{"formula": "hexagonal CrSi2", "case": "Cd substituting for Si, 16.7% Cd-doped", "xc": "DFT (r2SCAN)", "calculated energy of the lowest unoccupied state relative to the highest occupied state [eV]": 0.000}
{"formula": "rhombohedral Ge12 Si1 Sn1", "sg": "#160", "case": "neutral vacancy on the Ge sublattice (site 9 of 12), 42 atoms/cell", "xc": "SG4", "calculated energy of the lowest unoccupied state relative to the highest occupied state [eV]": 0.000}
{"formula": "trigonal N7 Nb4 Ta3", "sg": "#156", "case": "Bi substituting for Nb (site 2 of 4), 25% Bi-doped", "xc": "DFT (r2SCAN)", "calculated energy of the lowest unoccupied state relative to the highest occupied state [eV]": 0.000}
{"formula": "trigonal ordered Hf0.5Zr0.5SnSe4", "sg": "#156", "case": "P substituting for Se (site 7 of 8), 1 in every 32 substituted", "xc": "rVV10", "calculated energy of the lowest unoccupied state relative to the highest occupied state [eV]": 0.000}
{"formula": "monoclinic As1 Na2 Tl1", "sg": "#11", "xc": "DFT (LDA)", "calculated energy of the lowest unoccupied state relative to the highest occupied state [eV]": 0.020}
{"formula": "trigonal ordered W0.75Mo0.25SSe0.5Te0.5", "sg": "#156", "xc": "HSE06+D3(BJ)", "calculated energy of the lowest unoccupied state relative to the highest occupied state [eV]": 0.000}
{"formula": "triclinic B2 K2 S7", "sg": "#2", "case": "Sr substituting for K, 1 in every 8 substituted", "xc": "DFT-PBEsol", "calculated energy of the lowest unoccupied state relative to the highest occupied state [eV]": 0.402}
{"formula": "tetragonal As1 Bi1 In2", "sg": "#122", "case": "Cd substituting for In, 1 in every 16 substituted", "xc": "WC", "calculated energy of the lowest unoccupied state relative to the highest occupied state [eV]": 0.000}
{"formula": "trigonal Mo3 S5 Se3 Sn1", "sg": "#156", "case": "neutral Sn-on-S antisite (site 1 of 5), 36 atoms/cell", "xc": "DFT (LDA)", "calculated energy of the lowest unoccupied state relative to the highest occupied state [eV]": 0.000}
{"formula": "LiNbO3-type LiTaO3", "case": "Ca substituting for Li, 1 in every 8 substituted", "xc": "DD-r2SCANH", "calculated energy of the lowest unoccupied state relative to the highest occupied state [eV]": 0.000}
{"formula": "rhombohedral C2 Cd1 Fe1 O6", "sg": "#148", "xc": "PBEsol0", "calculated energy of the lowest unoccupied state relative to the highest occupied state [eV]": 3.879, "highest spin moment of any atom [μ_B]": 3.702}
{"formula": "chalcopyrite CuGaSe2", "case": "Tl substituting for Ga, 1 in every 8 substituted", "xc": "AM05", "calculated energy of the lowest unoccupied state relative to the highest occupied state [eV]": 0.000}